bixbyite diindium trioxide, substitutional Bi impurity at the In site (Bi_In), indium site of C2 point symmetry, charge q = +2, scattering from mobile carriers omitted, [defect] = 1 × 10²⁶ m⁻³, temperature 300 K, relaxation-time approx. / HSE06 (partly with r²SCAN force constants) + T-matrix and Boltzmann transport (remark: the same calculation in r2SCAN missed its lab check on dopants that give free carriers; the defect's scattering is probably a little low) / upper cutoff frequency for 50% of the cumulative phonon thermal conductivity 1.4 THz / mean free path below which phonons carry 50% of the heat 120 nm
rutile tin(IV) oxide in P4_2/mnm, substitutional Co impurity at the Sn site (Co_Sn), neutral charge state, 1 unpaired electron, defect concentration 1 × 10²⁰ cm⁻³, T = 300 K, RTA / r²SCAN + T-matrix and Boltzmann transport (remark: this method missed its lab check; leaves out scattering by the defect's spin or reorientation) / upper cutoff frequency for 50% of the cumulative phonon thermal conductivity 2.7 THz / mean free path below which phonons carry 50% of the heat 90 nm
wurtzite AlN in P63mc, Au on Al's site, neutral, 2 unpaired electrons, 1e20 defects/cm³, 300 K, relaxation-time approximation / r²SCAN + T-matrix and Boltzmann transport (remark: this method missed its lab check; leaves out scattering by the defect's spin or reorientation; rough, as its electronic state depends on the k-points) / upper cutoff frequency for 50% of the cumulative phonon thermal conductivity 7.3 THz / mean free path below which phonons carry 50% of the heat 40 nm
monoclinic HfO2 in P21/c, P on O's site, threefold O site, charge +1, P relaxed off the site, like an interstitial beside a vacancy, no free-carrier scattering, 1e20 defects/cm³, 300 K, relaxation-time approximation / HSE06 (partly with r²SCAN force constants) + T-matrix and Boltzmann transport (remark: the same calculation in r2SCAN missed its lab check on dopants that give free carriers; the defect's scattering is probably a little low; the host's anharmonic force constants fit less well than usual) / upper cutoff frequency for 50% of the cumulative phonon thermal conductivity 2.1 THz / mean free path below which phonons carry 50% of the heat 37 nm
C in Fd-3m, interstitial F, charge -1, no free-carrier scattering, 1e20 defects/cm³, 300 K, relaxation-time approximation / PBEsol (partly with r²SCAN force constants) + T-matrix and Boltzmann transport (remark: the same calculation in r2SCAN missed its lab check on dopants that give free carriers; may not be converged in the phonon mesh; from a small supercell, whose images affect the defect strongly; rough, as an atom is too loosely held to be harmonic) / upper cutoff frequency for 50% of the cumulative phonon thermal conductivity 10 THz / mean free path below which phonons carry 50% of the heat 480 nm